Relaxed structures from a DFT study of the Si vacancy at the Si core of the 90° Shockley partial in SiC (F-43m)

They can include metastable forms and reference structures, such as a clean host or a free molecule. Learned potentials proposed many of the starting structures, and made any amorphous part.

The defect in the dipole's cell (C288Si287, charge +3, net moment 1 μB), relaxed in r2SCAN:
575
Lattice="15.0888 -15.1411 0.0158 16.9147 15.1411 -0.0209 0 0 12.3218" pbc="T T T"
C 8.442 -7.892 0.017
Si 20.906 -7.241 0.005
C 20.927 -5.373 0.006
Si 22.702 -4.777 0.022
Si 6.621 -4.7 0.011
C 22.753 -2.895 0.021
C 27.857 -2.913 0.004
C 6.576 -2.787 0.006
Si 2.909 -2.201 0.004
Si 8.382 -2.132 0.009
Si 10.861 0.481 0.015
C 27.277 2.154 0.002
C 5.901 2.265 0.002
C 10.994 2.301 0.007
Si 12.79 2.89 0.003
Si 7.588 2.958 0.001
C 18.142 4.732 -0.003
C 23.546 4.676 0.026
C 7.583 4.813 0.002
C 12.842 4.75 0.006
Si 25.351 5.319 0.003
Si 9.343 5.412 0.001
Si 14.62 5.376 0.001
Si 19.946 5.353 0.001
C 9.343 7.256 0.005
C 14.632 7.252 0.004
C 19.968 7.254 0
Si 11.108 7.866 0.021
Si 16.403 7.889 -0.002
Si 21.761 7.883 0.005
C 11.088 9.723 0.047
C 16.374 9.776 -0.007
C 21.749 9.795 -0.004
Si 12.836 10.362 0.004
Si 18.141 10.41 -0.01
C 8.057 -0.289 0.137
Si 23.542 2.75 0.062
Si 24.527 -2.319 0.169
C 25.061 -0.497 0.604
C 26.599 -0.492 1.312
C 13.07 -12.938 1.541
Si 14.829 -12.298 1.544
C 14.748 -10.409 1.546
C 20.036 -10.358 1.537
Si 16.511 -9.771 1.545
C 11.131 -7.894 1.548
C 16.494 -7.885 1.544
C 21.775 -7.861 1.546
Si 12.929 -7.263 1.546
Si 18.262 -7.248 1.543
C 12.961 -5.355 1.543
C 18.289 -5.367 1.541
C 7.557 -5.309 1.549
Si 9.372 -4.694 1.529
Si 14.767 -4.736 1.541
Si 20.064 -4.746 1.545
C 20.141 -2.864 1.536
C 9.427 -2.768 1.5
C 14.86 -2.838 1.535
Si 11.297 -2.189 1.519
Si 16.683 -2.209 1.531
C 22.161 -0.38 1.484
C 11.596 -0.287 1.518
C 16.901 -0.319 1.509
C 5.398 -0.243 1.55
Si 13.436 0.346 1.516
Si 18.742 0.312 1.489
Si 30.199 0.311 1.502
Si 3.525 0.352 1.535
C 3.279 2.231 1.528
C 13.613 2.221 1.535
C 18.941 2.198 1.522
Si 26.274 2.72 1.549
Si 20.786 2.802 1.529
Si 4.985 2.92 1.521
Si 15.411 2.855 1.533
C 15.483 4.736 1.539
C 20.839 4.706 1.539
C 26.246 4.658 1.537
C 10.21 4.788 1.548
Si 6.689 5.435 1.527
Si 11.983 5.389 1.548
Si 17.271 5.371 1.537
C 22.668 7.246 1.548
C 17.291 7.26 1.538
Si 13.751 7.879 1.546
Si 19.076 7.891 1.538
C 13.722 9.752 1.546
C 19.055 9.79 1.533
Si 15.474 10.398 1.533
Si 20.837 10.428 1.533
C 15.391 12.284 1.519
Si 17.132 12.93 1.517
C 16.934 14.822 1.502
Si 11.134 -9.814 1.551
Si 23.547 -7.274 1.554
Si 7.545 -7.249 1.559
C 23.545 -5.434 1.56
Si 25.296 -4.827 1.625
C 3.86 -2.808 1.552
Si 21.92 -2.268 1.55
Si 26.973 -2.325 1.552
Si 5.645 -2.142 1.554
Si 8.477 0.533 1.615
C 8.421 2.349 1.568
Si 10.184 2.947 1.561
Si 22.651 5.32 1.565
C 11.988 7.245 1.557
C 25.268 -2.988 1.714
C 24.382 2.104 1.654
Si 23.916 0.232 1.865
C 29.303 -0.336 3.004
Si 21.329 0.27 3.014
Si 27.414 0.264 2.958
C 15.732 -12.928 3.085
Si 17.472 -12.282 3.087
C 12.057 -10.427 3.088
C 17.402 -10.401 3.087
Si 13.838 -9.787 3.086
Si 19.147 -9.748 3.085
C 8.443 -7.896 3.096
C 13.824 -7.888 3.086
C 19.133 -7.881 3.086
Si 10.239 -7.253 3.089
Si 15.608 -7.258 3.085
Si 20.891 -7.254 3.087
C 15.64 -5.364 3.083
C 20.901 -5.404 3.087
C 10.261 -5.324 3.084
Si 22.669 -4.834 3.092
Si 6.662 -4.66 3.092
Si 12.078 -4.722 3.084
Si 17.428 -4.735 3.082
C 22.674 -3.012 3.087
C 27.86 -2.899 3.098
C 12.155 -2.808 3.082
C 17.52 -2.846 3.076
C 6.672 -2.673 3.09
Si 2.894 -2.2 3.08
Si 14.009 -2.207 3.077
Si 19.316 -2.221 3.074
Si 8.607 -2.149 3.067
C 2.679 -0.304 3.07
C 9.163 -0.303 3.08
C 14.238 -0.313 3.066
C 19.522 -0.333 3.051
Si 0.853 0.325 3.061
Si 16.08 0.327 3.061
Si 10.882 0.369 3.092
C 11.014 2.243 3.079
C 16.26 2.211 3.069
C 21.646 2.155 3.092
C 27.253 2.16 3.061
C 5.822 2.37 3.079
Si 18.076 2.842 3.067
Si 29.044 2.814 3.057
Si 12.788 2.873 3.077
Si 7.547 3.023 3.074
C 12.842 4.741 3.084
C 18.149 4.734 3.075
C 23.543 4.675 3.126
C 7.57 4.848 3.07
Si 25.352 5.314 3.085
Si 9.338 5.425 3.08
Si 14.619 5.373 3.079
Si 19.953 5.355 3.079
C 14.631 7.248 3.083
C 9.341 7.266 3.085
C 19.977 7.262 3.077
Si 11.111 7.861 3.102
Si 16.402 7.887 3.078
Si 21.774 7.895 3.083
C 11.097 9.707 3.128
C 16.371 9.773 3.074
C 21.773 9.825 3.074
Si 12.835 10.365 3.092
Si 18.137 10.407 3.07
C 18.052 12.299 3.06
Si 14.48 12.918 3.051
Si 6.038 0.53 3.156
Si 23.531 2.752 3.183
Si 24.357 -2.342 3.266
C 23.839 -0.51 3.73
Si 8.153 0.559 4.323
C 22.294 -0.499 4.401
C 26.743 -0.38 4.543
C 13.053 -12.941 4.62
Si 14.819 -12.302 4.625
C 14.742 -10.412 4.628
C 20.032 -10.351 4.639
Si 11.153 -9.793 4.631
Si 16.507 -9.773 4.628
C 11.142 -7.883 4.629
C 16.491 -7.888 4.627
C 21.776 -7.856 4.631
Si 7.545 -7.253 4.637
Si 12.934 -7.257 4.627
Si 18.258 -7.252 4.627
Si 23.547 -7.264 4.64
C 12.965 -5.351 4.625
C 18.285 -5.374 4.625
C 23.547 -5.417 4.645
C 7.556 -5.314 4.633
Si 20.058 -4.759 4.625
Si 9.37 -4.699 4.637
Si 14.769 -4.734 4.624
C 20.128 -2.887 4.619
C 3.837 -2.828 4.618
C 9.417 -2.761 4.65
C 14.862 -2.836 4.622
Si 21.903 -2.324 4.609
Si 26.968 -2.269 4.628
Si 5.608 -2.167 4.617
Si 11.298 -2.196 4.645
Si 16.682 -2.207 4.618
C 5.252 -0.282 4.649
C 11.616 -0.294 4.649
C 16.888 -0.317 4.613
Si 3.455 0.345 4.629
Si 13.472 0.348 4.622
Si 18.718 0.317 4.598
Si 30.171 0.309 4.564
C 3.267 2.23 4.621
C 13.622 2.223 4.618
C 18.927 2.204 4.613
C 8.425 2.361 4.576
Si 20.766 2.817 4.617
Si 26.345 2.8 4.634
Si 4.968 2.932 4.62
Si 10.177 2.936 4.588
Si 15.421 2.857 4.613
C 15.485 4.737 4.619
C 20.832 4.716 4.624
C 26.282 4.703 4.62
C 10.212 4.782 4.613
Si 22.645 5.331 4.647
Si 6.687 5.44 4.612
Si 11.981 5.389 4.621
Si 17.274 5.369 4.616
C 11.988 7.244 4.638
C 17.29 7.257 4.617
C 22.664 7.251 4.629
Si 13.752 7.876 4.624
Si 19.074 7.885 4.617
C 13.724 9.746 4.625
C 19.049 9.781 4.61
Si 15.472 10.399 4.612
Si 20.827 10.415 4.61
C 15.386 12.288 4.598
Si 17.128 12.93 4.595
C 16.92 14.824 4.574
Si 25.306 -4.816 4.682
C 25.283 -2.968 4.737
C 24.559 2.139 4.739
Si 24.992 0.259 4.95
C 7.996 -0.263 6.003
Si 21.502 0.261 6.044
Si 8.361 -2.174 6.131
C 19.608 -0.337 6.098
C 29.382 -0.34 6.122
Si 27.579 0.262 6.077
C 21.679 2.156 6.134
C 5.883 2.268 6.141
C 11.012 2.311 6.148
Si 7.576 2.985 6.109
C 7.576 4.817 6.141
Si 18.136 10.406 6.149
C 18.051 12.298 6.14
Si 14.485 12.908 6.14
C 15.728 -12.929 6.169
Si 17.468 -12.281 6.173
C 12.06 -10.421 6.172
C 17.403 -10.398 6.172
Si 13.84 -9.784 6.171
Si 19.148 -9.739 6.174
C 8.443 -7.895 6.178
C 13.825 -7.887 6.169
C 19.141 -7.869 6.172
Si 10.24 -7.259 6.172
Si 15.608 -7.257 6.168
Si 20.904 -7.238 6.172
C 15.64 -5.364 6.165
C 20.926 -5.372 6.171
C 10.267 -5.338 6.17
Si 22.701 -4.776 6.184
Si 6.613 -4.713 6.169
Si 12.082 -4.731 6.17
Si 17.429 -4.735 6.164
C 22.753 -2.894 6.182
C 27.857 -2.913 6.165
C 6.559 -2.798 6.159
C 12.167 -2.821 6.176
C 17.525 -2.843 6.158
Si 2.893 -2.205 6.163
Si 14.011 -2.211 6.168
Si 19.328 -2.219 6.151
C 2.663 -0.311 6.176
C 14.23 -0.313 6.176
Si 0.834 0.323 6.155
Si 16.066 0.326 6.158
Si 6.049 0.399 6.153
Si 11.072 0.511 6.16
C 16.251 2.211 6.159
C 27.277 2.154 6.164
Si 23.542 2.75 6.223
Si 18.068 2.844 6.154
Si 29.054 2.824 6.153
Si 12.815 2.906 6.152
C 18.143 4.732 6.159
C 23.546 4.675 6.187
C 12.845 4.758 6.162
Si 25.352 5.316 6.164
Si 9.341 5.413 6.15
Si 14.624 5.38 6.159
Si 19.946 5.351 6.163
C 9.342 7.255 6.16
C 14.632 7.253 6.164
C 19.967 7.251 6.16
Si 11.107 7.866 6.18
Si 16.402 7.888 6.158
Si 21.758 7.877 6.165
C 11.087 9.722 6.207
C 16.371 9.774 6.153
C 21.742 9.788 6.154
Si 12.836 10.362 6.164
Si 24.527 -2.318 6.329
C 25.062 -0.498 6.765
C 26.6 -0.493 7.473
Si 8.435 0.555 7.548
C 22.162 -0.381 7.646
C 8.434 2.355 7.638
C 13.069 -12.939 7.706
Si 14.827 -12.298 7.711
C 14.747 -10.409 7.711
C 20.045 -10.379 7.707
Si 11.133 -9.816 7.714
Si 16.509 -9.771 7.712
C 11.13 -7.896 7.713
C 16.494 -7.886 7.708
C 21.778 -7.874 7.708
Si 7.542 -7.255 7.718
Si 12.929 -7.265 7.71
Si 23.547 -7.279 7.714
Si 18.262 -7.249 7.71
C 12.961 -5.358 7.71
C 18.29 -5.368 7.705
C 23.545 -5.438 7.72
C 7.546 -5.32 7.708
Si 9.353 -4.687 7.694
Si 14.767 -4.739 7.706
Si 20.065 -4.747 7.709
C 20.143 -2.865 7.699
C 3.841 -2.822 7.707
C 14.862 -2.841 7.706
C 9.373 -2.74 7.668
Si 21.921 -2.269 7.712
Si 26.973 -2.326 7.713
Si 5.62 -2.188 7.713
Si 11.25 -2.192 7.691
Si 16.684 -2.211 7.698
C 5.389 -0.282 7.731
C 11.449 -0.281 7.739
C 16.902 -0.321 7.684
Si 3.495 0.348 7.712
Si 18.744 0.311 7.657
Si 30.195 0.31 7.669
Si 13.415 0.357 7.712
C 3.29 2.226 7.696
C 13.596 2.226 7.7
C 18.94 2.197 7.687
Si 26.273 2.719 7.71
Si 20.786 2.801 7.692
Si 5.005 2.899 7.686
Si 15.406 2.856 7.698
Si 10.185 2.959 7.7
C 15.478 4.735 7.7
C 20.837 4.704 7.701
C 26.245 4.658 7.699
C 10.211 4.794 7.695
Si 22.65 5.317 7.726
Si 6.697 5.419 7.686
Si 11.982 5.392 7.706
Si 17.268 5.368 7.699
C 11.987 7.246 7.716
C 22.664 7.241 7.708
C 17.287 7.257 7.699
Si 13.75 7.879 7.706
Si 19.071 7.885 7.698
C 13.721 9.752 7.707
C 19.047 9.783 7.692
Si 15.473 10.397 7.695
Si 20.826 10.414 7.692
C 15.389 12.282 7.682
Si 17.129 12.928 7.681
C 16.927 14.821 7.676
Si 25.296 -4.829 7.786
C 24.382 2.104 7.815
C 25.268 -2.99 7.875
Si 23.917 0.232 8.026
C 8.657 -0.223 9.111
Si 27.412 0.263 9.12
C 15.742 -12.929 9.249
Si 13.837 -9.788 9.249
C 13.824 -7.891 9.248
C 19.137 -7.89 9.248
Si 15.607 -7.26 9.247
Si 20.896 -7.265 9.25
C 15.641 -5.368 9.244
C 20.904 -5.412 9.248
C 10.251 -5.313 9.244
Si 12.07 -4.719 9.245
Si 17.428 -4.737 9.244
C 22.675 -3.016 9.248
C 12.132 -2.806 9.241
C 17.523 -2.849 9.238
C 6.625 -2.732 9.243
Si 2.897 -2.207 9.247
Si 13.989 -2.213 9.24
Si 19.318 -2.223 9.236
Si 8.481 -2.106 9.23
C 2.694 -0.31 9.248
C 14.196 -0.319 9.242
C 19.527 -0.335 9.213
C 29.299 -0.337 9.168
Si 0.858 0.323 9.232
Si 16.062 0.325 9.228
Si 21.331 0.268 9.176
C 16.246 2.208 9.234
C 27.252 2.16 9.223
C 5.895 2.283 9.23
C 10.96 2.26 9.237
Si 18.069 2.839 9.23
Si 29.042 2.813 9.22
Si 12.754 2.867 9.241
Si 7.601 2.957 9.225
C 12.83 4.738 9.244
C 18.143 4.73 9.236
C 7.584 4.809 9.222
Si 25.351 5.314 9.247
Si 9.343 5.417 9.241
Si 14.611 5.369 9.241
Si 19.948 5.351 9.241
C 14.628 7.246 9.244
C 9.341 7.26 9.244
C 19.971 7.255 9.238
Si 16.399 7.885 9.239
Si 21.766 7.886 9.244
C 16.37 9.772 9.235
C 21.76 9.809 9.234
Si 18.136 10.405 9.232
C 18.053 12.298 9.222
Si 14.479 12.917 9.214
Si 17.484 -12.284 9.254
C 12.056 -10.428 9.25
C 17.408 -10.405 9.25
Si 19.156 -9.759 9.251
C 8.44 -7.896 9.257
Si 10.233 -7.248 9.25
Si 22.67 -4.839 9.253
Si 6.643 -4.683 9.251
C 27.86 -2.9 9.26
Si 10.577 0.42 9.29
Si 6.128 0.456 9.269
C 21.647 2.154 9.254
Si 23.531 2.751 9.345
C 23.542 4.674 9.288
Si 11.111 7.859 9.263
C 11.096 9.705 9.289
Si 12.835 10.364 9.253
Si 24.358 -2.343 9.427
C 23.84 -0.512 9.891
C 22.296 -0.5 10.562
C 26.742 -0.381 10.704
Si 30.173 0.308 10.726
C 16.923 14.822 10.737
C 13.055 -12.942 10.78
Si 14.823 -12.303 10.785
C 14.744 -10.413 10.789
C 20.052 -10.378 10.79
Si 11.152 -9.791 10.791
Si 16.508 -9.775 10.788
C 11.14 -7.881 10.787
C 16.491 -7.889 10.787
C 21.783 -7.874 10.791
Si 7.542 -7.251 10.799
Si 12.933 -7.257 10.786
Si 18.259 -7.254 10.785
Si 23.55 -7.271 10.803
C 12.964 -5.353 10.78
C 18.286 -5.376 10.784
C 23.548 -5.422 10.806
C 7.548 -5.316 10.793
Si 20.059 -4.761 10.784
Si 25.306 -4.818 10.844
Si 9.352 -4.675 10.79
Si 14.768 -4.736 10.781
C 20.129 -2.89 10.779
C 3.85 -2.821 10.784
C 14.861 -2.84 10.774
C 9.374 -2.725 10.792
Si 21.904 -2.326 10.77
Si 26.968 -2.27 10.79
Si 5.633 -2.181 10.783
Si 11.248 -2.184 10.792
Si 16.68 -2.21 10.774
C 5.41 -0.281 10.784
C 11.448 -0.282 10.784
C 16.887 -0.321 10.766
Si 3.528 0.347 10.78
Si 13.373 0.346 10.776
Si 18.717 0.315 10.755
C 3.303 2.227 10.774
C 13.586 2.218 10.778
C 18.925 2.202 10.772
C 8.439 2.495 10.777
Si 20.765 2.816 10.778
Si 26.344 2.8 10.796
Si 5.02 2.897 10.789
Si 15.398 2.85 10.775
Si 10.183 2.953 10.778
C 15.475 4.732 10.779
C 20.83 4.715 10.785
C 26.281 4.704 10.781
C 10.219 4.803 10.782
Si 22.643 5.33 10.808
Si 6.706 5.413 10.775
Si 11.986 5.393 10.788
Si 17.267 5.366 10.778
C 11.991 7.247 10.8
C 22.662 7.25 10.79
C 17.288 7.255 10.778
Si 13.753 7.877 10.787
Si 19.073 7.884 10.779
C 13.726 9.747 10.787
C 19.051 9.783 10.772
Si 15.474 10.4 10.774
Si 20.831 10.417 10.774
C 15.389 12.288 10.76
Si 17.131 12.93 10.759
C 25.283 -2.97 10.899
C 24.558 2.139 10.9
Si 24.992 0.258 11.111
Si 21.502 0.26 12.203
Si 27.578 0.262 12.238
C 15.737 -12.928 12.322
Si 17.479 -12.284 12.326
C 12.06 -10.42 12.331
C 17.408 -10.4 12.326
Si 13.84 -9.783 12.33
Si 19.154 -9.742 12.323
C 13.824 -7.886 12.327
C 19.143 -7.871 12.324
Si 10.239 -7.254 12.327
Si 15.607 -7.257 12.326
C 15.64 -5.364 12.323
C 10.265 -5.333 12.317
Si 12.08 -4.727 12.319
Si 17.428 -4.735 12.322
C 12.165 -2.821 12.309
C 17.524 -2.844 12.315
Si 14.006 -2.209 12.311
Si 19.327 -2.22 12.309
C 2.703 -0.307 12.314
C 14.22 -0.315 12.297
C 19.608 -0.337 12.256
C 29.381 -0.34 12.281
Si 0.856 0.324 12.303
Si 16.054 0.324 12.299
Si 6.232 0.404 12.303
C 16.246 2.209 12.312
C 21.679 2.156 12.294
Si 18.064 2.843 12.31
Si 29.054 2.824 12.312
C 18.061 12.303 12.302
Si 14.485 12.909 12.3
